{"compound": "CoRh2Ir", "space_group": "Pmmm", "method": "r²SCAN", "calculated electronic band gap Eg with SOC included [eV]": 0.00}
{"compound": "hexagonal Cr4ZnGaC2 (chromium zinc gallium carbide)", "space_group": "P-6m2", "method": "r²SCAN", "R at λ = 450 nm [%]": 41, "R at λ = 550 nm [%]": 51, "R at λ = 633 nm [%]": 55, "R at λ = 650 nm [%]": 56}
{"compound": "tetragonal SrPd2InSi (strontium palladium indium silicide)", "space_group": "P4/nmm", "method": "r²SCAN", "real relative permittivity (n² − k²) at 633 nm": -13, "Im(ε) at 633 nm": 9.9}
{"compound": "rhombohedral RbCrSe2 (rubidium chromium selenide)", "space_group": "R-3m", "method": "HSE06", "calculated minimum direct band gap [eV]": 2.13}